First-principles data

## trigonal BaGaGeH (11-20) (P3m1), 10.8 Å slab
r2SCAN results
E_surf: 0.72 J m-2

## monoclinic Mg8Si8SeO23 (Pm)
LAK results
calculated energy gap between occupied and unoccupied states: 4.968 eV

## monoclinic MoPt4Ni3 (C2/m), substitutional Cu impurity at the Ni site (Cu_Ni) (next to 4 Mo and 8 Pt), 1/12 substitution
r2SCAN results
average DOS within approximately ±0.4 eV of the Fermi level: 0.992 states/eV per atom
spin polarisation near the Fermi level: -26.82 %
total spin moment m_s of the cell: 12.95 μ_B
largest local spin magnetic moment μ_spin: 1.031 μ_B

## orthorhombic Ca3MgO4 (Pmmm), substitutional Au impurity at the Mg site (Au_Mg), 1/4 substitution
PBEsol results
total spin moment m_s of the cell: 1 μ_B
largest local spin magnetic moment μ_spin: 0.445 μ_B